DFT-PBEsol run on Li2MgNi2 (space group R-3m) finished: magnetic moment = 0.00 μ_B/atom
DFT-HSE06 run on SrCaBe(SO4)F4 (space group I-4m2, tetragonal) finished: calculated energy band gap = 8.26 eV
a fit to the RPA's screening (on r2SCAN's bands) run on NaAgP6O16 (space group P1, triclinic) finished: screening wave vector = 1.41 Å⁻¹
a calculation of Ce³⁺'s light (r2SCAN+U ΔSCF and a learned potential's force constants) run on Li2SrSiO4 (space group P3121) finished: width of each of the two Ce³⁺ emission bands at 300 K = 248 meV
DFT-r2SCAN run on LiSr2Mg2AlN4 (space group P21/m) finished: crystal density = 3.84 g/cm³, energy relative to competing phases = 21 meV/atom, energy of cohesion = 4.12 eV/atom
DFT-r2SCAN run on Sc6GeSe5 (space group C2/m, monoclinic) finished: calculated energy band gap = 0.00 eV
DFT-r2SCAN run on Mg4TiN4 (space group Cmcm, orthorhombic) finished: K0 = 138 GPa
DFT-PBEsol run on MgTi2O4 (space group Cmcm, orthorhombic), (131) surface finished: surface formation energy = 1.37 J/m^2
DFT-r2SCAN run on Zr6AgAu2 (space group Fmmm, orthorhombic) finished: atomic volume = 21.2 Å³ per atom
DFT-r2SCAN run on TaNbC (space group Pnma, orthorhombic) finished: K0 = 257 GPa
r2SCAN+rVV10 run on ThHf2Se6 (space group P-31m) finished: atomic volume = 27.9 Å³ per atom
DFT-r2SCAN run on Ni3Ta7O20 (space group Cmmm, orthorhombic) (remark: the magnetic order is undecided) finished: maximum atomic magnetic moment μ_max = 1.63 Bohr magnetons, magnetisation μ0M = 0.03 T, ferromagnetic stabilization energy relative to the lowest competing magnetic order = -3 meV per magnetic atom
DFT-r2SCAN run on Lu2CrO6 (space group P2_12_12_1, orthorhombic) finished: K0 = 110 GPa
a learned potential, on a structure that the potential relaxed and DFT didn't run on NaCON2H4Cl (space group P2_12_12, orthorhombic) finished: MLIP-relaxed volume (no DFT relaxation) = 11.53 Å³ per atom, E_f (MLIP energy and geometry, not DFT-relaxed) = -0.790 eV/atom, MLIP energy above competing phases (MLIP-relaxed structure, no DFT relaxation) = 66 meV/atom
r2SCAN+U run on Ni4Al2Ti9O25 (space group P21/m) finished: formation energy per atom = -2.87 eV/atom
the study of a defect (r2SCAN+rVV10, against HSE06's band edges, with one trapped carrier's self-interaction removed) run on InOBr (space group Pmmn, orthorhombic), point defect Mg_In finished: formation energy of the defect with the Fermi level at mid-gap, under growth conditions that favour it = 1.57 eV
DFT-r2SCAN run on CaHoTl2 (space group P4/mmm, tetragonal) finished: formation energy per atom = -0.48 eV/atom
DFT-HSE06 run on TlCa5Ge9O24 (space group Cm, monoclinic) finished: atomic volume = 11.8 Å³ per atom
DFT-r2SCAN run on InAl4N5 (space group I-4, tetragonal) finished: magnetic moment = 0.00 μ_B/atom
DFT-HSE06 run on Hg3Cd4O6(OH)Cl (space group C2/m) finished: calculated Eg (direct) = 1.84 eV
DFT-r2SCAN run on Cu3MgCdIn3Si4S16 (space group P-4, tetragonal) finished: magnetic moment = 0.00 μ_B/atom
DFT-r2SCAN run on fluorite-type CuAl2 (space group Fm-3m, cubic), (210) surface finished: work function = 4.30 eV
DFT-r2SCAN run on BaVO2(AsO4) (space group P21/c) (remark: without LO-TO splitting) finished: top zone-centre optical mode = 973 cm^-1
DFT-r2SCAN run on KCu3Se2 (space group P-3m1, trigonal) finished: crystal density = 4.23 g/cm³, energy relative to competing phases = 36 meV/atom, energy of cohesion = 3.44 eV/atom
r2SCAN+rVV10 run on RbGa3Te4 (space group Pbam, orthorhombic) finished: formation energy per atom = -0.61 eV/atom
DFT-r2SCAN run on Mn2Co3Sb4 (space group P4_2/m, tetragonal) finished: crystal density = 7.41 g/cm³, energy relative to competing phases = 88 meV/atom, energy of cohesion = 3.51 eV/atom, total DOS at the Fermi energy = 0.31 per eV per atom
DFT-r2SCAN run on Cr4C3N (space group Fmm2, orthorhombic) finished: formation energy per atom = -0.11 eV/atom
r2SCAN+rVV10 run on Al2GeTe (space group I-42d, tetragonal) finished: K0 = 57 GPa
DFT-HSE06 run on GeSbTe2I (space group R-3m) finished: calculated Eg (direct) = 0.94 eV
r2SCAN+rVV10 run on Ni4IrCu9Ga2 (space group Cmmm, orthorhombic) finished: K0 = 193 GPa
r2SCAN+rVV10 run on InAlSi2Se4S2 (space group P1) finished: crystal density = 3.89 g/cm³, energy relative to competing phases = 57 meV/atom, energy of cohesion = 3.99 eV/atom
DFT-r2SCAN run on Ni5Zn6Ga2 (space group I-43m, cubic) finished: shear modulus = 52 GPa, Young's modulus of elasticity = 140 GPa